| formula | case | theory | remark | result |
|---|---|---|---|---|
| adsorbed CCHC on Rh(211) | - | RPBE//rev-vdW-DF2 | the same calculation in rev-vdW-DF2 missed its lab check | ΔE$_{f}$ [CH$_{4}$(g)/H$_{2}$(g) reference] 4.45 eV |
| adsorbed Ru(C$_{2}$H$_{4}$) on Ru(10-15) | - | rev-vdW-DF2 | this method missed its lab check | formation energy E$_{f}$ with respect to solid ruthenium and gaseous CH$_{4}$ and H$_{2}$ 1.06 eV |
| Ti(CH3CH(CH3)O)3(CH3C(CH3)O) adsorbed on Si-terminated C54-TiSi2(111) | - | optB88-vdW//rev-vdW-DF2 | the same calculation in rev-vdW-DF2 missed its lab check | reaction energy to form it from solid titanium and gaseous CH$_{4}$, H$_{2}$O and H$_{2}$ 2.58 eV |
| adsorbed Mo(CH$_{3}$)F$_{4}$ on Mo(110) | - | optB88-vdW//rev-vdW-DF2 | the same calculation in rev-vdW-DF2 missed its lab check; some starts fell apart, so it may be short-lived | reaction energy to form it from solid molybdenum and gaseous CH$_{4}$, HF and H$_{2}$ -3.69 eV |
| N_O defect in amorphous InGaZnO$_{4}$ with a low mass density of 4.75 g cm⁻³ | O site, d(In–O) = 2.11, 2.14, 2.26 Å in the defect-free cell, E$_{F}$ = E$_{CBM}$, chemical potentials from ½N$_{2}$ and ½O$_{2}$ | r2SCAN | a learned potential made the glass; not checked against measurements, and a related check on crystals missed; a single hole may be bound too weakly; one site in one model | defect formation energy, q = 0 4.44 eV |
| CH$_{2}$CCHCHCHCHCHCH/θ-CuAl$_{2}$(001) (Al-terminated) | - | rev-vdW-DF2 | this method missed its lab check | ΔE$_{f}$ [CH$_{4}$(g)/H$_{2}$(g) reference] 7.78 eV |
| SiH2Cl adsorbed on Si-terminated tetragonal MoSi2(112) | - | optB88-vdW//rev-vdW-DF2 | the same calculation in rev-vdW-DF2 missed its lab check; some starts fell apart, so it may be short-lived | E$_{form}$ (ref. SiH$_{4}$(g), HCl(g), H$_{2}$(g)) -1.73 eV |
| Ti(C$_{2}$H$_{5}$)Br$_{3}$ on the Al-terminated (110) surface of Al$_{3}$Ti | - | RPBE//rev-vdW-DF2 | the same calculation in rev-vdW-DF2 missed its lab check | reaction energy to form it from solid titanium and gaseous HBr, CH$_{4}$ and H$_{2}$ -2.74 eV |
| Ni(CH3NC(CH3)NCH2) adsorbed on Al/Ni-terminated NiAl(110) | - | optB88-vdW//rev-vdW-DF2 | the same calculation in rev-vdW-DF2 missed its lab check | reaction energy to form it from solid nickel and gaseous CH$_{4}$, NH$_{3}$ and H$_{2}$ 4.45 eV |
| PH on the Si-terminated (111) surface of CoSi$_{2}$ | - | RPBE//rev-vdW-DF2 | the same calculation in rev-vdW-DF2 missed its lab check | ΔE$_{f}$ [PH$_{3}$(g)/H$_{2}$(g) reference] -0.52 eV |
| adsorbed cyclo-C(CH$_{3}$)N(CH$_{3}$)SiHN(CH$_{3}$) on the (111) surface of iridium | - | r²SCAN+rVV10//rev-vdW-DF2 | the same calculation in rev-vdW-DF2 missed its lab check | ΔE$_{form}$ (ref. CH$_{4}$(g), NH$_{3}$(g), SiH$_{4}$(g), H$_{2}$(g)) 0.88 eV |
| Si$_{2}$/IrSi(011), Si-terminated, axes b < a < c | - | optB88-vdW//rev-vdW-DF2 | the same calculation in rev-vdW-DF2 missed its lab check | ΔE$_{f}$ [SiH$_{4}$(g)/H$_{2}$(g) reference] -0.92 eV |
| O at an interstitial site in amorphous In-Ga oxide (In:Ga = 1:1 at. ratio) | at a site where it rests at charge 0 as a peroxide ion, with O bonded to In at 2.17 Å, In at 2.19 Å, and O bonded to Ga at 1.96 Å, Ga at 2.20 Å, In at 2.29 Å, Fermi level at the conduction band minimum, against ½O2 | DD-PBE0 | a learned potential made the glass; not checked against measurements, and a related check on crystals missed; one site in one model | defect formation energy, q = 0 1.07 eV; defect formation energy, q = -2 -1.70 eV |
| fluorine interstitial (F_i) in a-In-Ga-Zn-O with In:Ga:Zn = 2:2:1 | fluoride site in the -1 state, F–cation distances 1.96 Å (Zn) and 2.10 Å (In), E$_{F}$ at the CB edge, ref. ½F$_{2}$ | HSE06 (relaxed in HSE06) | a learned potential made the glass; not checked against measurements; one site in one model | defect formation energy, q = -1 -3.35 eV |
| F on O's site in amorphous In-Ga-Zn oxide (In:Ga:Zn = 1:3:6) | at an O site originally bonded to Zn at 1.92 Å, Zn at 1.97 Å, Ga at 2.03 Å, In at 2.23 Å, Fermi level at the conduction band minimum, against ½F2 and ½O2 | HSE06 (relaxed in HSE06) | a learned potential made the glass; not checked against measurements; one site in one model; a lower form of another sort isn't counted | defect formation energy, q = +1 -0.41 eV |
| interstitial H near the interface of Al2O3 on As-terminated In0.5Ga0.5As(001) | 1.2 Å into the In0.5Ga0.5As from interface 2, the lower As-terminated (001) face of In0.5Ga0.5As against Al2O3, bonded to 1 As at charge +1, bonded to 1 As at charge -1, Fermi level at the VBM of In0.5Ga0.5As, against H2 molecules | HSE06 | one site in one model; not checked against measurements | formation energy (q = +1) -0.74 eV; formation energy (q = 0) 0.32 eV |